{"formula": "Sn2OIF", "sg": "P21/m", "xc": "DFT-r2SCAN", "modulus of rigidity (G) [GPa]": 14, "E-modulus [GPa]": 34}